First-principles data

Crystal; System; Theory; Remark; Result
O vacancy near the interface of m-HfO2(001) on a-SiO2; 0.8 Å into the monoclinic HfO2 from interface 2, total charge 0, reaction: among the atoms of the O vacancy + H2, a step that forms Hf-H; r²SCAN+rVV10; "one path at one site in one model; the start was held apart, and is no minimum; not checked against measurements"; reaction energy -1.66 eV
interstitial Ge in amorphous In2O3; total charge +4, sample mean over the set of cells; HSE06 on r²SCAN geometries; "not checked against measurements; a learned potential made the glass; a lower path may be missing"; migration energy barrier to a distance of 10 Å, referenced to the lowest site 3.31 eV
atomic N adsorbed on β-Si3N4(0001) with 6.0 Si-H and 6.0 NH per nm²; coverage 0.67 per nm², reacted: NH (with H from the surface, on Si); ωB97M-V//r²SCAN+rVV10; "not checked against measurements; other products may be lower"; reactive chemisorption energy, gas-phase reference (negative = exothermic) -3.83 eV
additional H atom in a-Ta50C25N25; most stable position in a single cell, tantalum neighbors at 1.90, 2.05 and 2.15 Å; r²SCAN; a learned potential made the glass; "hydrogen vibrational wavenumber in the fixed host (lowest of three modes) 851 cm-1; middle of the three H normal-mode frequencies in a rigid host 941 cm-1; wavenumber of the highest of three localised hydrogen modes in a rigid host 1452 cm-1"
ZrCl4 adsorbed on hydroxylated tetragonal SrTiO3(001), SrO-terminated, with 3.3 OH bridging two Sr and 3.3 lattice OH per nm²; non-dissociative adsorption, θ = 0.83 nm⁻²; rev-vdW-DF2//r²SCAN+rVV10; "not checked against measurements; the real surface's reconstruction is left out; the surface is metastable, as it has a lower form; a bond of the surface opens"; adsorption energy (negative if bound) -3.56 eV
Ga-Zn-O in the amorphous phase (Ga:Zn at. ratio 1:2); "O atom (bonded to 2 Ga and 1 Zn; 3.30 Å from the defect) at an O vacancy holding two H (charge 0; as two H on metals; the missing O was bonded to 1 Ga and 3 Zn; nearest metals Ga at 1.8 Å, Zn at 2.1 Å, Zn at 2.2 Å, Zn at 3.1 Å and Zn at 3.2 Å)"; HSE06 on r²SCAN geometries; "such values missed their lab check; a learned potential made the glass; includes a lasting rearrangement of the glass"; ¹⁷O quadrupole coupling C_Q (eQV_zz/h) 6.29 MHz
the reaction Ti(CH3CH(CH3)O)4(g) + 9/2 [AlH(CH3)2]2(g) → Al3Ti(s) + 6 AlH2(CH3)(g) + 4 CH3C(CH3)O(g) + 4 CH3CHCH2(g) + 13/2 H2(g); -; RPBE//rev-vdW-DF2; this method missed its lab check, putting depositions too far uphill; "reaction energy from total electronic energies 15.62 eV; free energy change of the reaction at 200 °C, 1 bar of each gas 3.59 eV; free energy change of the reaction at 300 °C, 1 bar of each gas 1.50 eV; free energy change of the reaction at 400 °C, 1 bar of each gas -0.57 eV"
shorted metal-ferroelectric-metal structure of Pca2_1 Hf0.5Zr0.5O2(001) with Mo(110) as top and bottom electrodes; 8 cation planes thick, ordered alloy, bcc Mo strained to fit the film, abrupt single-domain model, polarization counted from cubic fluorite, with Ta in place of the metal of the electrode's first plane at its top interface, at the top electrode; PBEsol on r²SCAN+rVV10 geometries; "the same calculation in r2SCAN+rVV10 missed its lab check; includes any change in the interface's bonding"; n-type SBH difference between polarization states (away from minus toward the electrode) 0.08 eV
one F atom on free-standing graphene with a divacancy whose 4 rim atoms are replaced by N; -; transition-state theory on rev-vdW-DF2 on r²SCAN+rVV10 geometries; "not checked against measurements; the atom probably desorbs more easily than it passes; rough, by a factor of ten or more; no tunnelling"; "decadic logarithm of the rate coefficient in s⁻¹ for surmounting the through-sheet barrier from the landing site at 25 °C -22.6; decadic logarithm of the rate coefficient in s⁻¹ for surmounting the through-sheet barrier from the landing site at 400 °C -3.1"
diffusion of the interstitial H along the coincidence interface of Al3Sc(111) with Ti(0001); 1:4 coincidence cell, rotation angle 0°, Ti strained by -1.6% and -1.6%; r²SCAN; "this method missed its lab check; an idealized interface"; "migration barrier along [10-1] 0.90 eV; migration barrier along [-12-1] 0.90 eV; minimum migration barrier over directions, relative to the bulk value 0.74 eV; migration barrier in the easiest direction minus the bulk's, plus the segregation energy -0.74 eV"
a-InGaZnO (In:Ga:Zn = 2:1:2); "In atom (bonded to 6 O; to 5 O without the defect; 2.64 Å from the defect) at interstitial H (charge +1; as a hydroxyl; nearest metals Zn at 2.4 Å, Zn at 2.5 Å, Zn at 2.5 Å, In at 2.6 Å and In at 3.0 Å)"; r²SCAN; "not checked against measurements; a learned potential made the glass; includes a lasting rearrangement of the glass; without the cell's charged background, about 0.2 eV higher per unit of positive charge; with the core hole its sign may differ"; "initial-state In 1s core-level binding energy shift relative to the In average in the defect-free film -0.20 eV; initial-state In 1s core-level binding energy shift relative to the same atom in the defect-free structure -0.36 eV"
amorphous In-Ga-Zn oxide (In:Ga:Zn = 3:1:1); "Ga atom (neighbours O at 1.82, 1.83 and 1.84 Å; H at 1.59 Å; nearest metal In at 2.84 Å; 1.59 Å from the defect) at an O vacancy holding one H (charge +1; as H on metal; the missing O was bonded to 2 In, 1 Ga and 1 Zn; nearest metals Ga at 1.8 Å, Zn at 2.3 Å, In at 2.6 Å, In at 2.9 Å and In at 3.1 Å)"; LAK on r²SCAN geometries; "such values missed their lab check; a learned potential made the glass"; "⁷¹Ga quadrupolar coupling constant C_Q 16.4 MHz; EFG tensor asymmetry 0.35"
Br-covered Ru(10-10) at a coverage of 8.7 Br atoms/nm², starting from the clean surface; removal of one surface atom as RuBr3(g), 0.92 nm² slab cell; rev-vdW-DF2//r²SCAN+rVV10; "not checked against measurements; an upper bound; r2SCAN+rVV10's magnetism here may be an artefact"; energy cost of removal at the easiest site found, with any ligands abstracted from the surface 7.54 eV
C-type Y2O3; (Hf_Y + H_i) complex, charge -1, C1 symmetry, local vibrational mode: the 3rd highest of 3; PBEsol at r²SCAN's lattice; -; wave number within the harmonic approximation 920 cm-1
ZnF2(101) surface; reaction Zn(acac)* + F* → Zn vacancy + ZnF(acac)(g) at a top Zn atom (originally bonded to 5 F), 1.32 nm² slab cell; HSE06-D3(BJ)//r²SCAN+rVV10; not checked against measurements; E_des(etch product) 3.41 eV
amorphous In-Zn oxide (In:Zn = 1:3); "O atom (bonded to 4 Zn; 3.76 Å from the defect) at an O vacancy (charge +2; the missing O was bonded to 4 Zn; nearest metals Zn at 2.2 Å, Zn at 2.4 Å, Zn at 2.5 Å, Zn at 2.8 Å and Zn at 3.5 Å)"; LAK on r²SCAN geometries; "such values missed their lab check; a learned potential made the glass"; ¹⁷O quadrupole coupling C_Q (eQV_zz/h) 2.10 MHz
O vacancy near the interface of ZrO2 on SiO2 on Si(001); 1.0 Å into the amorphous ZrO2 from interface 3, the second interface of SiO2 with ZrO2, at a site bonded to 1 Si + 2 Zr, Fermi level at the VBM of Si, against O2 molecules; HSE; "one site in one model; not checked against measurements"; formation energy, charge state 0 5.89 eV
oxidation of the Si–Ge bond in the SiGe cluster model Si(GeH3)2F-GeH3 by HO2⁻ in water; with 3 extra water molecules treated explicitly, 1 mol L⁻¹ etchant, oxidation via a multistep mechanism; LC-ωPBE-D3(BJ)/SMD//B3LYP-D4; "this method missed its lab check; another of the molecules may react from a side branch more easily; ωB97M-V's barriers for Ge and SiGe are far above those from measured etch rates"; largest free energy barrier at 25 °C measured from the reactants or any preceding minimum 46.5 kJ/mol
amorphous In-Ga-Zn oxide (In:Ga:Zn = 1:4:1); "O atom (bonded to 3 Ga; 2.34 Å from the defect) at an O vacancy (charge 0; the missing O was bonded to 3 Ga; nearest metals Ga at 1.5 Å, Ga at 1.7 Å, Ga at 2.5 Å, Ga at 3.3 Å and Ga at 3.5 Å)"; LAK on r²SCAN geometries; "such values missed their lab check; a learned potential made the glass"; ¹⁷O quadrupole coupling C_Q (eQV_zz/h) 4.33 MHz
a-InGaZnO (In:Ga:Zn = 5:1:6); "O atom (bonded to 1 In and 3 Zn; 3.26 Å from the defect) at an O vacancy with one H 3.2 Å away (charge -1; as H on metal; the missing O was bonded to 1 In, 1 Ga and 1 Zn; the metals nearest to the vacant site are In at 1.7 Å, In at 2.0 Å, In at 2.3 Å, Zn at 2.3 Å and Zn at 3.7 Å)"; r²SCAN; "not checked against measurements; a learned potential made the glass; the structure isn't a minimum in HSE06; metals trap two of the electrons, and in HSE06 such forms are almost never as stable as charge +1; without the cell's charged background, about 0.2 eV higher per unit of positive charge; with the core hole its sign may differ"; "initial-state O 1s core-level binding energy shift relative to the O average in the defect-free film 0.04 eV; initial-state O 1s core-level binding energy shift relative to the same atom in the defect-free structure -0.19 eV"
adsorbate-free Rh(111) surface; ordered monolayer of the amine C6H7N (R-NH2 → RNH2*, R = phenyl), molecular coverage 4.02 nm⁻², 2 per periodic cell; rev-vdW-DF2; "this kind of calculation missed its lab check; such tilts were far too large"; tail tilt ⟨θ⟩ from the surface normal 46 degrees
otherwise clean Si(001)-(2×1) surface; "reaction SiHCl2* → SiHCl* + Cl* (decomposition of an adsorbed fragment; the group's Cl moves to a surface Si atom that is bonded to its site, and its Si atom bonds to a surface Si atom that is bonded to its site) at neighbouring atoms of two dimers in one row (Si-SiHCl2 and Si-H), in-plane supercell area 2.36 nm²"; r²SCAN+rVV10; "this method missed its lab check on barriers; the reference surface isn't in its lowest form; the reference surface relaxed to a lower form"; "activation energy barrier (Ea) 1.02 eV; reverse reaction barrier 0.96 eV"
rock-salt MgO; N_O defect, total spin moment of 1 μB in the +2 charge state and 2 μB in the +1 charge state; HISS; "one charge is never the lowest (negative U); this method missed its lab check"; "(2+/+) charge transition level above the VBM 0.65 eV; (2+/+) charge transition level below the CBM 7.16 eV"
Ga-Zn-O in the amorphous phase (Ga:Zn at. ratio 5:1); "Zn atom (neighbours O at 1.97, 1.98, 2.12 and 2.17 Å; H at 1.72 Å; nearest metal Ga at 2.69 Å; 1.72 Å from the defect) at an O vacancy holding one H (charge -1; as H on metal; the missing O was bonded to 2 Ga and 1 Zn; nearest metals Ga at 1.6 Å, Ga at 1.6 Å, Zn at 2.3 Å, Ga at 2.9 Å and Ga at 3.1 Å)"; LAK ΔSCF on r²SCAN geometries; "not checked against measurements; a learned potential made the glass; metals trap two of the electrons; without the cell's charged background, about 0.2 eV higher per unit of positive charge"; EB(Zn 2p) − ⟨EB(Zn 2p, defect-free film)⟩ 0.16 eV